First-principles data

Within rev-vdW-DF2 with HSE06 band edges, Pt replacing C (Pt_C) in Si₂CN₄ (silicon carbodiimide nitride) (space group Aea2) (chemical potentials referenced to the elemental phases) (remark: not converged with the cell's size; not checked against measurements) is found to have a defect formation enthalpy with the Fermi energy at midgap of 4.62 eV and a thermodynamically stable charge state at E_F = E_VBM + E_g/2 of 0.00 e. An ordered monolayer of the carboxylic acid C7HF5O2 (R-COOH → RCOO* + H*, R = pentafluorophenyl, H* on a surface anion) on bare rutile TiO2(110) (2.61 molecules per nm², 1 per cell) was studied in rev-vdW-DF2 (remark: this kind of calculation missed its lab check; sensitive to the slab's thickness; such changes were mostly too negative), where its ΔWF upon coating (vacuum-level offset, band bending not included) equals -0.64 eV.